Calculated properties

formula; symmetry; case; functional; result
SrMo3O6(PO4)2; P21/m; (001) surface, ending in O over O and O; r2SCAN+U; moment within spheres of topmost atoms (Mo) 0.01 μB
Ti2Cu3; I4/mmm; (103) surface, ending in half a plane of Cu over Ti, Cu and Cu; DFT (r2SCAN); moment within spheres of topmost atoms (Ti) 1.22 μB
(101) Ca2NiN2 surface; I4/mmm; top layer Ca, then N; DFT (r2SCAN); moment within spheres of topmost atoms (Ni) 1.06 μB
(0001) CeB2C surface; R-3m; top layer a half layer of Ce, then Ce and B6C3; DFT (r2SCAN); moment within spheres of topmost atoms (Ce) 0.98 μB
(10-10) CrTi3S6 surface; R-3; top layer CrTi3S6, then CrTi3S6; DFT (r2SCAN); moment within spheres of topmost atoms (Cr) 3.28 μB
Gd2MoO6; C2/c; (110) surface, ending in O over O, O, Mo, 2 O, Gd and O; DFT (r2SCAN); moment within spheres of topmost atoms (Gd) 6.78 μB
(001) CeNiAl4 surface; Cmcm; top layer a half layer of Al, then Al and CeNiAl; DFT (r2SCAN); moment within spheres of topmost atoms (Ce) 0.94 μB
EuAl2Ge2; P-3m1; (0001) surface, ending in Al over Ge; DFT (r2SCAN); moment within spheres of topmost atoms (Eu) 6.79 μB
(001) CaVO3 surface; P-1; top layer Ca, then 3 O; r2SCAN+U; moment within spheres of topmost atoms (V) 0.76 μB
(10-11) RbCeSe2 surface; R-3m; top layer a half layer of Rb, then Se; r2SCAN+rVV10; moment within spheres of topmost atoms (Ce) 1.01 μB
(010) Ca3IrO6 surface; P21/c; top layer O, then O; DFT (r2SCAN); moment within spheres of topmost atoms (Ir) 1.01 μB
(101) ZnNi2O4 surface; I41/a; top layer a half layer of Ni, then Zn; DFT (r2SCAN); moment within spheres of topmost atoms (Ni) 1.44 μB
(100) FeCo3Ga2 surface; P4/mmm; top layer a half layer of FeGa2, then 3 Co; DFT (r2SCAN); moment within spheres of topmost atoms (Fe) 3.11 μB
(100) NiV2S4 surface; C2/m; top layer a half layer of Ni, then S; DFT (r2SCAN); "moment within spheres of topmost atoms (Ni) 0.82 μB; moment within spheres of topmost atoms (V) 1.48 μB"
Rb2CoCl4; Pnma; (001) surface, ending in Rb over 2 Cl; r2SCAN+U+rVV10; moment within spheres of topmost atoms (Co) 2.56 μB
(110) dittmarite-type KNiPO4·H2O surface; -; top layer H (out of KH), then O, H, O, K (out of KH) and Ni; r2SCAN+U; moment within spheres of topmost atoms (Ni) 1.62 μB
ZnNi4O5; C2/m; (010) surface, ending in ZnNi4O5 over ZnNi4O5; r2SCAN+U; moment within spheres of topmost atoms (Ni) 1.60 μB
RbVO(PO4); P212121; (010) surface, top layer O, then P, 2 O and O; r2SCAN+U; moment within spheres of topmost atoms (V) 0.71 μB
(0001) U2N2Se surface; P-3m1; top layer a half layer of Se, then U; DFT (r2SCAN); moment within spheres of topmost atoms (U) 1.52 μB
(100) Ru2O5 surface; C2/c; top layer a half layer of O, then O and Ru; DFT (r2SCAN); moment within spheres of topmost atoms (Ru) 0.71 μB
V6O13; Fmmm; (115) surface, ending in 5 O over V; DFT (r2SCAN); moment within spheres of topmost atoms (V) 0.83 μB
LiVO(PO4); Pnma; (001) surface, top layer a half layer of O, then V, O, P, Li2O4, P, O, V and 4 O; r2SCAN+U; moment within spheres of topmost atoms (V) 0.70 μB
CoF3; C2/c; (31-1) surface, ending in 2 F over F; r2SCAN+U; moment within spheres of topmost atoms (Co) 2.92 μB
(111) FeO surface; C2/m; top layer FeO, then FeO; r2SCAN+U; moment within spheres of topmost atoms (Fe) 3.36 μB